r2SCAN predicts that tetragonal BaCaGa (P4/nmm, No. 129) has a Ba 5p PDOS per atom integrated over occupied states of 6.0, an occupied Ba 5p band center relative to the Fermi level of -14.21 eV, a Ga 4s PDOS per atom integrated over occupied states of 1.7, an occupied Ga 4s band center relative to the Fermi level of -5.51 eV, a Ga 4p PDOS per atom integrated over occupied states of 3.4 and an occupied Ga 4p band center relative to the Fermi level of -0.81 eV.

r2SCAN+rVV10 gives Ta2RhTe6 (C2/m) a Te 5p PDOS per atom integrated over occupied states of 4.1 and an occupied Te 5p band center relative to the Fermi level of -3.04 eV.

r2SCAN gives orthorhombic CuInPd₁₄ (Amm2, No. 38) an In 5p PDOS per atom integrated over occupied states of 2.0 and an occupied In 5p band center relative to the Fermi level of -3.83 eV.

r2SCAN+rVV10 gives triclinic C₁₇H₁₈N₂OS (P1̄, No. 2) a C 2p PDOS per atom integrated over occupied states of 2.8, a mean energy of the filled carbon 2p states measured from the valence band edge of -4.68 eV, a H 1s PDOS per atom integrated over occupied states of 0.7, a mean energy of the filled hydrogen 1s states measured from the valence band edge of -5.37 eV, an O 2p PDOS per atom integrated over occupied states of 4.6 and a mean energy of the filled oxygen 2p states measured from the valence band edge of -3.82 eV.

r2SCAN gives rhombohedral CGaMn₂ (R3m, No. 160) a C 2p PDOS per atom integrated over occupied states of 3.4 and an occupied C 2p band center relative to the Fermi level of -5.40 eV.

r2SCAN gives monoclinic Al₄La₃Rh₂ (C2/m, No. 12) an Al 3p PDOS per atom integrated over occupied states of 2.0 and an occupied Al 3p band center relative to the Fermi level of -2.20 eV.

r2SCAN+U predicts that FrV(PO4)2 (C2/m) has a V 3d PDOS per atom integrated over occupied states of 2.8, a mean energy of the filled vanadium 3d states measured from the valence band edge of -4.46 eV, a P 3p PDOS per atom integrated over occupied states of 1.0, a mean energy of the filled phosphorus 3p states measured from the valence band edge of -5.05 eV, an O 2p PDOS per atom integrated over occupied states of 4.9 and a mean energy of the filled oxygen 2p states measured from the valence band edge of -2.95 eV.

r2SCAN gives SrGe2F6 (C2/c) a Ge 4s PDOS per atom integrated over occupied states of 1.6, a mean energy of the filled germanium 4s states measured from the valence band edge of -3.69 eV, a Ge 4p PDOS per atom integrated over occupied states of 1.0, a mean energy of the filled germanium 4p states measured from the valence band edge of -3.15 eV, a F 2p PDOS per atom integrated over occupied states of 5.6 and a mean energy of the filled fluorine 2p states measured from the valence band edge of -3.88 eV.